Computed values

| Crystal | Symmetry | System | Method | Result |
|---|---|---|---|---|
| Au4C3 | R-3m | at 5 GPa | PBEsol | electronic density of states near the Fermi level (within about 0.2 eV) 0.423 states/eV per atom |
| Ge3Sn | P6_3mc | +1.5% strain applied along the [0001] axis | PBE | electronic density of states near the Fermi level (within about 0.2 eV) 0.066 states/eV per atom; E(ε) − E(0) 1.913 meV atom⁻¹; uniaxial stress (tension positive) 1.566 GPa |